Simulation summary

Crystal & Method & Remark & Dissociation energy at 0 K [eV] \\
\hline
fragmentation of gaseous ZrOF⁺ to ZrO⁺ and a neutral F atom & ωB97M-V//ωB97X-D3(BJ) & not checked against measurements & 5.85 \\